DFT results

Task: estimate the r2SCAN+rVV10 result for the (001) surface of V4Al5 (space group I4/mmm) (3.5 Å film).
Answer: surface formation energy 2.2 J/m²

Task: estimate the DFT (PBEsol) result for the (110) surface of TiIr8 (space group I4/mmm) (17.2 Å film).
Answer: surface formation energy 3.1 J/m²

Q: What does DFT (PBEsol) give for the (110) face of SrMg4 (space group I4/m, No. 87) (15.2 Å film)?
A: The surface formation energy is 0.7 J/m².

Task: estimate the DFT (PBEsol) result for the (11-20) face of NaLuSe2 (space group R-3m, No. 166) (6.0 Å film).
Answer: surface formation energy 0.9 J/m²